An O atom (bonded to 1 In and 3 Zn; 3.62 Å from the defect) at an O vacancy holding one H (charge +1; as H on metal; the missing O was bonded to 2 In and 1 Ga; nearest metals Ga at 1.8 Å, In at 2.3 Å, In at 2.4 Å, Ga at 3.3 Å and Zn at 3.4 Å) in a-InGaZnO$_4$ at a low density of 4.75 g/cm³ was studied in DFT-r2SCAN (remark: not checked against measurements; a learned potential made the glass; without the cell's charged background, about 0.2 eV higher per unit of positive charge; with the core hole its sign may differ), where its O 1s BE shift (initial state only) vs. mean O BE of the defect-free film equals -0.12 eV and its initial-state ΔBE(O 1s) vs. the same atom without the defect equals 0.07 eV.